Simulation summary

crystal  symmetry  theory  remark  maximum magnetic moment on an individual atom [μ_B]  magnetization [T]  spin polarization ratio at the Fermi energy (absolute value) [%]  min(E_non-FM) − E_FM [meV per magnetic atom]
yttrium boride Y₃B  Pmma  r2SCAN  the magnetic order is undecided  0.41  0.16  1  2